PET-OMat-S (machine-learned potential) gives Co4Cu3NiP4 (space group I-42m) a polycrystalline transverse sound velocity of 2.181 km/s and a ΘD (elastic) of 327.3 K.